DFT results

At the r2SCAN meta-GGA level, Bi on In's site in zinc-blende InP (F-43m) (charge +2) (remark: such values missed their lab check, which had only other elements; one k-point can split like atoms by about 0.3 eV) shows an initial-state P 2p core-level binding-energy shift relative to the perfect crystal, averaged over 4 atoms 2.6 Å from the defect center of 1.20 eV and an initial-state In 3d core-level binding-energy shift relative to the perfect crystal, averaged over 11 atoms 4.2 Å from the defect center of 0.55 eV.